hexagonal boron nitride, aluminum on the boron site (AlB), at the measured lattice, charge -1, spin 1/2, about Cs symmetry, nucleus: B with 3 N at 1.49 to 1.50 Å, with the most spin
functional: HSE
remark: this charge is never the stable one; in a test radical the isotropic part was over 25% off the all-electron value
boron-11 hyperfine tensor eigenvalue closest to zero: 28.0 MHz
principal ¹¹B hyperfine coupling constant with the second-largest absolute value: 28.1 MHz
largest-magnitude principal value of the ¹¹B hyperfine tensor: 90.1 MHz
core spin-polarisation contribution to the ¹¹B Fermi contact term: -24.8 MHz